bare amorphous HfO2, reaction MoO2Cl2 → MoO2Cl* + Cl* at a full inhibitor layer of aniline (bound by aniline → C6H6N* + H*; 1.7 per nm²), 1.19 nm² cell, gas at 10 Pa; transition-state theory on r2SCAN+rVV10 (remark: not checked against measurements; from a constrained structure, not a true saddle; in the adsorbed product the ligand only bridges to the surface; no saddle was found; one patch of a glass that a learned potential made; the product can fall back, so it assumes a further step that takes 1 s; with estimated vibrations); log10 of the net rate per site in s⁻¹, ignoring competing reactions (250 °C) -4.9; log10 of the net rate per site in s⁻¹, ignoring competing reactions (400 °C) -5.5; log10 of the net rate per site in s⁻¹, ignoring competing reactions (550 °C) -6.9
amorphous SiO₂ surface bearing 4.1 OH groups per nm², reaction O-[C5H10F3Si]* + MoCl5 → O-MoCl4* + [C5H10F3Si]Cl at a full inhibitor layer of (dimethylamino)dimethyl(3,3,3-trifluoropropyl)silane (bound by SiMe2(C2H4CF3)(NMe2) + H* → SiC5H10F3* + C2H7N; 2.1 per nm²), less one molecule per cell,, surface cell area 1.45 nm², p = 10 Pa; transition-state theory on rev-vdW-DF2//r2SCAN+rVV10 (remark: not checked against measurements; one patch of a glass that a learned potential made; the slab has a lower form; with estimated vibrations); log10 of the net rate per site in s⁻¹, ignoring competing reactions (250 °C) -15.3; log10 of the net rate per site in s⁻¹, ignoring competing reactions (400 °C) -12.1; log10 of the net rate per site in s⁻¹, ignoring competing reactions (550 °C) -10.0
pristine (100) surface of TiN, reaction Mo(CO)6 → Mo(CO)5* + CO* at a full inhibitor layer of (dimethylamino)dimethyl(octyl)silane (bound by SiMe2(nOct)(NMe2) → SiC12H28N* + ½ H2; 1.1 per nm²), surface cell area 1.78 nm², p = 10 Pa; transition-state theory on r2SCAN+rVV10 (remark: not checked against measurements; from a constrained structure, not a true saddle; its electronic state is in doubt; the product can fall back, so it assumes a further step that takes 1 s; with estimated vibrations); log10 of the net rate per site in s⁻¹, ignoring competing reactions (150 °C) -2.5; log10 of the net rate per site in s⁻¹, ignoring competing reactions (250 °C) -4.9; log10 of the net rate per site in s⁻¹, ignoring competing reactions (350 °C) -6.6
W(110), with half a layer of O in threefold hollows (2×1), reaction Hf(NMe2)4 → Hf(NMe2)3* + NMe2* (Hf(NMe2)4 = tetrakis(dimethylamido)hafnium) at a full inhibitor layer of butanethiol (bound by BuSH → C4H9S* + ½ H2; 5.3 per nm²), less one molecule per cell,, 1.70 nm² cell, gas at 10 Pa; transition-state theory on r2SCAN+rVV10 (remark: not checked against measurements; from a constrained structure, not a true saddle; the final products' energy is unknown; the reference layer relaxed to a lower form; with estimated vibrations); log10 of the net rate per site in s⁻¹, ignoring competing reactions (150 °C) -35.0; log10 of the net rate per site in s⁻¹, ignoring competing reactions (250 °C) -29.7; log10 of the net rate per site in s⁻¹, ignoring competing reactions (350 °C) -26.0
Cu (110), bare, reaction MoCl5 → MoCl4* + Cl* at a full inhibitor layer of aniline (bound by aniline → C6H6N* + ½ H2; 3.7 per nm²), less one molecule per cell,, surface cell area 1.08 nm², p = 10 Pa; transition-state theory on rev-vdW-DF2//r2SCAN+rVV10 (remark: not checked against measurements; other bonds change too; the inhibitors move aside, over an unknown barrier; the product can fall back, so it assumes a further step that takes 1 s; with estimated vibrations); log10 of the net rate per site in s⁻¹, ignoring competing reactions (250 °C) -1.0; log10 of the net rate per site in s⁻¹, ignoring competing reactions (400 °C) -0.6; log10 of the net rate per site in s⁻¹, ignoring competing reactions (550 °C) -0.4